crystal	system	method	remark	energy of the 0/-1 transition level relative to the valence-band edge of In<sub>0.5</sub>Ga<sub>0.5</sub>As [eV]
As dangling bond (backed by one As, one Ga and one In) with O in place of the As near the interface of Al2O3 on As-terminated In0.5Ga0.5As(001)	0.9 Å into the In0.5Ga0.5As from interface 1, the upper As-terminated (001) face of In0.5Ga0.5As against Al2O3	HISS	one site in one model; a metastable level in HSE06; the same calculation in HSE06 missed its lab check	0.58